Al substituting for Si at the Σ3 (112)[1-10] symmetric tilt grain boundary in fluorite CoSi2, 0.96 solute atoms per nm²
functional: LAK + Landauer transport
remark: the same calculation in r2SCAN missed its lab check on pure metals' clean boundaries; may not be converged
additional specific resistance due to the solute: 0.080 fΩ m²
resistance-area product: 1.89 fΩ m²
average reflection probability R: 60.3 %
Landauer conductance per unit cross-sectional area: 0.3197 ×10¹⁵ S/m²

one adsorbed Bi atom on an Nb(110) substrate
functional: r2SCAN+rVV10
remark: this method missed its lab check on barriers
adatom migration barrier for hopping in the most favorable direction: 0.299 eV

dissociation of adsorbed (CH<sub>3</sub>)<sub>3</sub>CNH<sub>2</sub> into CH<sub>3</sub>C(CH<sub>2</sub>)(CH<sub>3</sub>)NH<sub>2</sub>* and H* on Ru(0001) bearing 2.9 trimethylenemethane per nm², 1.02 nm² cell, tmm: trimethylenemethane
functional: rev-vdW-DF2
d(C–H) at the transition state for the bond being cleaved: 1.53 Å
transition-state imaginary-mode wavenumber with immobile slab atoms, sign dropped: 1016 cm-1
Bader charge on the adsorbate in the transition state (net): -0.07 e
E<sub>ZPE</sub>(TS) − E<sub>ZPE</sub>(IS): -0.10 eV

Al(CH3CH(CH2)CH3)(EtCp) adsorbed on Al/Ru-terminated RuAl(110)
functional: r2SCAN+rVV10//rev-vdW-DF2
remark: the same calculation in rev-vdW-DF2 missed its lab check; an adsorbate's ring lies on the surface, and has nearly left its metal; some starts fell apart, so it may be short-lived; the slab's lower magnetic state isn't used
E<sub>form</sub> (ref. Al(s), CH<sub>4</sub>(g), H<sub>2</sub>(g)): 7.42 eV

pristine Al(111), ordered monolayer of the phosphonic acid C8H19O3P (R-PO(OH)2 → RPO3H* + ½ H2, R = octyl), 4.15 molecules per nm², 2 per cell
functional: r2SCAN+rVV10 on rev-vdW-DF2 geometries
remark: this kind of calculation missed its lab check; such changes were mostly too negative; a thicker slab binds a little more weakly
ΔWF upon coating: -1.90 eV

a-InZnO (In:Zn = 2:1), In atom (bonded to 6 O at 2.09 to 2.42 Å), defect-free, quenched sample 7
functional: r²SCAN
remark: such values missed their lab check, which had only other elements; a learned potential made the glass
¹¹⁵In nuclear quadrupole coupling constant (C_Q): 218 MHz
EFG asymmetry parameter η: 0.65

corundum (Al<sub>2</sub>O<sub>3</sub>), pair made of copper at an interstitial site and a carbon substitutional on oxygen, charge -1, atom: Cu with 1 C at 1.89 Å, 5 O at 2.02 to 2.32 Å and 2 Al at 2.16 to 2.21 Å, part of the defect
functional: HSE06 ΔSCF on r2SCAN geometries
remark: such values missed their lab check, which had only other elements
Cu 2p BE shift referenced to the copper-on-aluminum defect with charge -2: 1.58 eV

InGaZnO4 (space group P2/m), F on O's site next to W on In's site, with its cations ordered, on the In site with 6 O neighbours at a mean 2.19 Å and the O site with 1 Ga + 3 In neighbours at a mean 2.15 Å, net spin 1 μB at charge +3 and 2 μB at charge +2
functional: HISS
remark: the pair isn't bound at some charges
mass-weighted atomic displacement between the relaxed +3 and +2 charge states: 4.45 amu^½ Å
largest atom displacement on changing charge state, +3/+2: 0.42 Å

zinc-blende Si<sub>0.5</sub>Ge<sub>0.5</sub>, pair made of an antimony substitutional on silicon and a boron substitutional on germanium, an ordered alloy, charge 0, C3v symmetry, local vibrational mode: the 2nd highest of 3
functional: r²SCAN
fraction of the mode's kinetic energy localized on the defect's B atom: 0.81
fraction of the mode's kinetic energy on a Si atom 2.09 Å from the defect's B atom (largest fraction among 3 such atoms): 0.06
fraction of the mode's kinetic energy on a Si atom 2.09 Å from the defect's B atom (2nd largest fraction among 3 such atoms): 0.06
kinetic energy fraction of the mode localised on the 3rd largest contributor of the 3 Si neighbours at 2.09 Å from the defect B: 0.06
tilt of the defect B atom's oscillation direction away from ⟨111⟩: 0 deg

silylated a-SiO<sub>2</sub> (OSiMe3: 2.1 nm⁻², OH: 2.1 nm⁻²), etch step (*O)3Si(OH) + HF(g) + HF(g) → (*O)2SiF(OH) + *OH + HF(g) (HF breaking the Si-O back bond, with a second HF as the proton's relay), at the Si that starts bonded to O at 1.60, O at 1.61, O at 1.62 and O at 1.65 Å, whose 1.60 Å bond breaks, 1.45 nm² cell
functional: transition-state theory on HSE06-D3(BJ)//r2SCAN+rVV10 with a ωB97M-V cluster correction
remark: r2SCAN+rVV10 missed its lab check on barriers; a higher saddle may lie on the way; one patch of a glass that a learned potential made; one site of one small amorphous model
decadic logarithm of the barrier-crossing rate constant in s⁻¹ from the adsorbed state at 25 °C: -13.4
decadic logarithm of the barrier-crossing rate constant in s⁻¹ from the adsorbed state at 250 °C: -3.0
decadic logarithm of the barrier-crossing rate constant in s⁻¹ from the adsorbed state at 600 °C: 2.4

OH/NH-terminated β-Si<sub>3</sub>N<sub>4</sub>(0001) (6.0 OH/nm², 6.0 NH/nm²), etch step (*N)Si(OH)3 + H2O(g) → *NH + Si(OH)4(g) (H2O breaking the last Si-N back bond; once the site has reacted with 2 H2O), 1.50 nm² cell
functional: HSE06-D3(BJ)//r2SCAN+rVV10
remark: one edge is a state of the slab's back; the reference surface relaxed to a lower form; the surface is metastable, as it has a lower form
E<sub>LUMO</sub> of the reacted slab (E<sub>vac</sub> = 0, any gas product removed): -2.05 eV

Al(CH<sub>3</sub>)<sub>3</sub>Cl* → Al(CH<sub>3</sub>)<sub>3</sub>* + Cl*, Al/Cu-terminated θ-CuAl<sub>2</sub>(101)
functional: optB88-vdW//rev-vdW-DF2
remark: the same calculation in rev-vdW-DF2 missed its lab check; only an estimate, as no saddle converged
activation energy (E<sub>a</sub>) relative to the adsorbed reactant state: 0.15 eV

amorphous phase of In-Ga-Zn-O with 2:1:2 cation stoichiometry, O atom (bonded to 2 In and 1 Ga; to 2 In and 2 Ga without the defect; 2.58 Å from the defect) at an O vacancy with one H 3.2 Å away (charge -1; as H on metal; the missing O was bonded to 1 In, 1 Ga and 2 Zn; the metals nearest to the vacant site are Ga at 1.5 Å, In at 1.9 Å, Zn at 2.2 Å, In at 3.0 Å and In at 3.6 Å)
functional: r²SCAN
remark: such values missed their lab check; a learned potential made the glass; metals trap two of the electrons, and in HSE06 such forms are almost never as stable as charge +1
¹⁷O QCC (C_Q): 4.39 MHz
EFG asymmetry parameter η: 0.06

a-In-Ga-O (In:Ga = 2:1) containing an F_i defect, mean over sites
functional: DD-PBE0
remark: a learned potential made the glass; not checked against measurements; a lower hop is often missed; one hop doesn't show how mobile it is
lowest single-jump migration energy of F (charge -1): 0.97 eV

bare hexagonal La2O3(0001), reaction La* + 3 HCl(g) + PMe3(g) → La vacancy holding 3 H + LaCl3(PMe3)(g) at a top La atom (originally bonded to 6 O), 1.20 nm² cell
functional: RPBE//r2SCAN+rVV10
remark: not checked against measurements
overall ΔE per removed atom: -2.53 eV

Mo substituting for Ni at the (101) twin boundary in MnP-type NiSi, one solute atom per 1.01 nm²
functional: GGA-PBEsol
remark: not checked against measurements; the fracture surfaces are metastable
Rice-Wang ΔW<sub>sep</sub> per solute, most favorable free-surface site on either side of the fracture (< 0 embrittling): -1.26 eV